Simulation summary

Nb6Fe6CuZn16 [Fm-3m] by DFT-PBE => volume 14.5 Å3/atom
MgLaYO4 [I4mm], pressurized to 4 GPa by DFT-PBEsol => electron band mass 0.52 m₀
Mg2TlInH6 [P4/mmm], biaxial ε_∥ = +2.4%, (100) plane by DFT-PBE => unit cell dimension c 16.48 Å, crystallographic density D_x 4.643 g/cm3, mean nearest-neighbour (NN) spacing 2.181 Å, minimum first-shell coordination distance d_min of In 2.832 Å, longest In bond length in the first coordination shell 2.893 Å, (100) out-of-plane strain -1.744 %
Na2MoO4 [Fd-3m], [001] axis strained uniaxially by -1% by DFT-r2SCAN => static k value 5.9 [experiment: unstrained Na2MoO4 (α, Fd-3m): static permittivity = 4.1 (ceramic, at 13.394 GHz, sintered at 660 °C)]
rock-salt BaSe by PW91 => computed band gap 2.03 eV [experiment: band gap = 3.7 eV]
Cs3Sb [P63/mmc] by WC (remark: doubtful) => near-Fermi-level density of states (DOS, window half-width ≈ 0.2 eV) 0.080 states/eV per atom
Pb6SnSe7 [R-3] by SevenNet-0 (machine-learned potential) (remark: without LO-TO splitting) => highest optical phonon frequency at Γ 122 1/cm
LuTaO4 [Cmmm] by DFT-PBEsol (remark: doubtful) => reciprocal of the direction-averaged inverse hole effective mass 2.154 m₀
ordered Sc0.75Ga0.25N [R-3m] by r2SCAN+D3(BJ)-ATM (remark: doubtful: it includes the strain energy of another functional's geometry) => E_form -1.73 eV/atom
L12 Ni3Si, using the Ni3Ge cell parameters by DFT-PBEsol => average v_F 1.609 10⁵ m/s, G_Hill 98.17 GPa, E_Hill 250.4 GPa, second-order elastic constant C11 284.2 GPa, second-order elastic constant C12 136.4 GPa, second-order elastic constant C44 118.7 GPa [experiment: unstrained Ni3Si (Pm-3m): Young's modulus = 139.3 GPa]
AgBSi [P63/mmc], pressurized to 7.5 GPa by optB86b-vdW => volume 13.3 Å3/atom
ordered In0.5Al0.5N [P3m1], [0001] axis strained uniaxially by -1% by DFT-PBE => computed direct gap E_g,dir 0.953 eV [experiment: In0.5Al0.5N (alloy, wurtzite, P63mc): optical gap = 2.56 eV (film, sputtered on sapphire, degenerate n-type 10^20-10^21 cm-3, Burstein-Moss shifted)]
Co3PtNi4Si4 [Pm] by DFT-PBE => minimum first-shell coordination distance d_min of Ni 2.339 Å, longest Ni bond length in the first coordination shell 2.772 Å
ordered Hf0.4Zr0.6N [I4/mmm] by DFT-PBEsol => E_form -1.97 eV/atom
B3PSb2 [P3m1], biaxial ε_∥ = -1%, (0001) plane by DFT-r2SCAN => reciprocal of the direction-averaged inverse hole effective mass 0.224 m₀, strain energy per atom 3.069 meV atom⁻¹, average in-plane stress (tensile positive) -3.153 GPa
SnSi5 [I-4m2] by DFT-r2SCAN (remark: without LO-TO splitting) => highest optical phonon frequency at Γ 483 1/cm
RbLiTa2O6 [Pmm2], [100] axis strained uniaxially by +1% by PET-OMAD-S (machine-learned potential) => strain energy per atom 1.254 meV atom⁻¹, longitudinal stress in uniaxial tension (+) or compression (−) 3.240 GPa
HfSnS4 [P-4m2] by vdW-DF => E_form -1.02 eV/atom
MnNiP [P-62m], -1.2% biaxial strain in the (0001) plane by DFT-PBE => computed band gap 0.00 eV
BIn2N3 [P3m1] by DFT (LDA) => volume 12.1 Å3/atom
Ca2FeNbO6 [P4/mmm] by DFT-PBE => near-Fermi-level density of states (DOS, window half-width ≈ 0.2 eV) 0.302 states/eV per atom, spin polarization P close to the Fermi level -45.60 %, maximum local spin moment 2.803 μB
Sc3InAlN5 [C2/m] by PET-OMat-S (machine-learned potential) => compression modulus 198 GPa
NiHf2O5 [Cmcm] by PBE+U => E_form -3.27 eV/atom
Ru9Pt [P-6m2], pressurized to 4.5 GPa by DFT-r2SCAN => a 2.699 Å, unit cell dimension c 21.40 Å, crystallographic density D_x 13.59 g/cm3, mean nearest-neighbour (NN) spacing 2.617 Å, minimum first-shell coordination distance d_min of Ru 2.583 Å, longest Ru bond length in the first coordination shell 2.760 Å